Computed values

r2SCAN run on defect zinc-blende P4Si3 finished: rms atomic displacement of silicon per Cartesian direction at 0 K = 0.048 Å, rms atomic displacement of phosphorus per Cartesian direction at 0 K = 0.049 Å